Task: estimate the r²SCAN result for TbNi2As2 (space group Pnma) (no spin).
Answer: formation energy -0.88 eV per atom